HSE06 defect energies in mass action run on Al-doped 4H-SiC (10^20.2 cm⁻³) grown at 2200 °C with an anion share of 1 finished: log10 of the holes per cm³ = 19.21, supersaturation = -0.0959 eV